With HSE06, we obtain for a native antimony interstitial in GaSb a donor level (+/0) above Ev of 0.22 eV, a donor level (+/0) below Ec of 0.66 eV, an acceptor level (0/−) above Ev of 0.78 eV and an acceptor level (0/−) below Ec of 0.10 eV.
With HSE06, we obtain for a vacant selenium site in monoclinic Cu2CdSiSe3S [Cm] (site 2a at 0.64 0 0.22) a transition level (2+/0) above Ev of 0.27 eV, a transition level (2+/0) below Ec of 1.41 eV, an acceptor level (0/−) above Ev of 1.62 eV and an acceptor level (0/−) below Ec of 0.05 eV.
With r²SCAN, we obtain for interstitial Pt in amorphous ZrO2 (mean over sites) (remark: the same calculation in HSE06 failed its lab check; a learned potential made the glass) a triple donor level (3+/2+) above Ev of 0.42 eV, a double donor level (2+/+) above Ev of 2.40 eV, a donor level (+/0) above Ev of 1.59 eV and an acceptor level (0/−) above Ev of 3.65 eV.
Calculations on gallium-site europium in GaN with HSE06 yield an acceptor level (0/−) above Ev of 3.09 eV and an acceptor level (0/−) below Ec of 0.11 eV.
Calculations on interstitial H in 1T-HfSe2 [P-3m1] with HSE06 yield a transition level (+/−) above Ev of 0.85 eV and a transition level (+/−) below Ec of 0.33 eV.
Calculations on a copper-on-zinc antisite in stannite-type CuZn2InS4 with HSE06 yield an acceptor level (0/−) above Ev of 0.47 eV and an acceptor level (0/−) below Ec of 1.57 eV.
With r²SCAN with HSE06 band edges, we obtain for calcium-site iron in monoclinic SrCa5O6 [C2/m] (site 4h at 0 0.17 0.5) a triple donor level (3+/2+) above Ev of 0.25 eV.
Calculations on a barium-on-strontium antisite in orthorhombic Ba2SrO3 [Immm] with r²SCAN with HSE06 band edges yield a donor level (+/0) above Ev of 0.07 eV.
Calculations on hydrogen at an interstitial site in monoclinic IrP2 [P21/c] with HSE06 (remark: further charges may be stable) yield a transition level (+/−) above Ev of 0.97 eV and a transition level (+/−) below Ec of 0.20 eV.
Calculations on scandium-site zirconium in orthorhombic BaCuScTe2Se [Cmcm] with HSE06 (remark: further charges may be stable) yield a donor level (+/0) above Ev of 0.75 eV and a donor level (+/0) below Ec of 0.27 eV.
Calculations on barium-site neodymium in cubic Ba4Sb6O19 [I23] with r²SCAN with HSE06 band edges (remark: further charges may be stable; 4f levels left out) yield a donor level (+/0) above Ev of 2.73 eV.
With HSE06, we obtain for gallium-site iron in GaAs an acceptor level (0/−) above Ev of 0.37 eV and an acceptor level (0/−) below Ec of 0.98 eV. In experiments on GaAs (F-43m), the defect level above the valence band is 0.52 eV (for Fe, deep acceptor, Ga site) and the defect level below the conduction band is 0.85 eV (for Fe, 218 K, acceptor, substitutional, DLOS).
Calculations on a vacant tantalum site in double perovskite Sr2InTaO6 with DD-RSH-CAM yield a triple donor level (3+/2+) above Ev of 2.01 eV and a triple donor level (3+/2+) below Ec of 5.23 eV.
Calculations on a vacant indium site in rhombohedral ScInO3 [R-3] with HSE06 (remark: further charges may be stable) yield a double donor level (2+/+) above Ev of 1.23 eV.
With DD-RSH-CAM, we obtain for S on P's site in Ag2Cd3P10 [R3m] (site 9b at 0.18 0.82 0.24) (remark: further charges may be stable) a transition level (+/−) above Ev of 1.18 eV and a transition level (+/−) below Ec of 0.29 eV.
With r²SCAN with HSE06 band edges, we obtain for silicon-site niobium in 3C-SiC (remark: further charges may be stable) a donor level (+/0) above Ev of 2.07 eV and a donor level (+/0) below Ec of 0.16 eV.